crystal & space group & case & theory & remark & result \\
\hline
one Hf atom on a perfect InSe monolayer without a substrate & - & - & HSE06+rVV10 on r2SCAN+rVV10 geometries & the same calculation in r2SCAN+rVV10 missed its lab check; the atom pulls one of the sheet's from its place; a lower state that displaces an atom of the sheet isn't counted & binding energy at the most stable site, relative to the free atom (positive = bound) 4.53 eV \\
densified vitreous SiO2 & - & one H2O molecule & transition-state theory on rev-vdW-DF2 on r2SCAN+rVV10 geometries & not checked against measurements; the glass is a bond-switching model; uncertain by an order of magnitude or more; a real film may be far more permeable; in some cells a lower path may be missing & decadic logarithm of the gas permeability coefficient in mol/(m s Pa), low-concentration limit, 200 °C, median of 5 model cells -26.1; decadic logarithm of the gas permeability coefficient in mol/(m s Pa), low-concentration limit, 400 °C, median of 5 model cells -23.0; decadic logarithm of the gas permeability coefficient in mol/(m s Pa), low-concentration limit, 900 °C, median of 5 model cells -19.8 \\
gaseous Si(iPr)Cl3 & - & - & PBE0-D3(BJ) & - & magnitude of the dipole moment 2.24 D; energy of the highest-lying occupied molecular orbital -8.67 eV; calculated HOMO/LUMO gap, ΔE_H-L 8.32 eV; zero-point energy (ZPE) 261.9 kJ/mol; molar entropy under standard conditions of pressure, 298 K 410 J/(mol K); calculated harmonic wavenumber of the strongest IR absorption band 598 cm⁻¹ \\
Ir(C2H4)(CO)3 on the (111) surface of iridium & - & - & RPBE//rev-vdW-DF2 & the same calculation in rev-vdW-DF2 missed its lab check; a ligand is bound by another atom than usual; some starts fell apart, so it may be short-lived & E_form using solid Ir and CH4, H2O and H2 gases as references 6.68 eV \\
wurtzite AlN co-doped with Zn (12.5% of cation sites) and Si (12.5% of cation sites) & - & stress-free, one quasi-random Al36Zn6Si6N48 cell & r2SCAN+rVV10 & - & piezoelectrically stiffened longitudinal sound velocity along the c axis 10.47 km/s \\
intermediate in the aqueous cleavage of the Si-O bond of SiH(OH)2-OSiH3 (a cluster model of hydrogen silsesquioxane) by water & - & 3 further explicit waters, in pure water, associative path; at this point: adduct & ωB97M-V/SMD//B3LYP-D4 & - & Wiberg index of the scissile Si–O bond to the leaving group 0.47; q_IAO(central Si) 1.64 e; partial charge on the leaving oxygen from intrinsic atomic orbital analysis -0.98 e \\
wurtzite gallium mononitride & P6_3mc, #186 & Ti_i center, net spin 1 μB at charge +3 and 2 μB at charge +2 & r2SCAN + one-dimensional multiphonon theory with HSE06 coupling & one vibration describes it poorly; from an extrapolated curve; the repulsion is overstated; such values missed their lab check badly, and real capture can be far faster & σ_p(T = 300 K) for direct multiphonon capture of a hole at a defect of charge +2 1.2e-22 cm² \\
amorphous InGaZnO4 quenched at 270 K/ps & - & O atom (bonded to 2 In and 1 Ga at 1.80 to 2.19 Å), defect-free, quenched sample 5 & LAK on r2SCAN geometries & such values missed their lab check; a learned potential made the glass & ¹⁷O quadrupolar coupling constant C_Q 3.79 MHz \\